Simulation summary

According to r2SCAN, tetragonal Zr$_3$VCN$_3$ (space group No. 123) (remark: not the ground state) has a ΔH$_f$ of -1.53 eV atom⁻¹.
At the HSE06 level, CdHg3Zn4Se8 (space group P3m1) shows an atomic volume of 26.2 Å³/atom.